compound; symmetry; method; V/N [Å³ per atom]
tetragonal Al2Ga6SrBa; P4mm; GGA-PBEsol; 22
trigonal In2ScN3; P-3m1; GGA-PBEsol; 12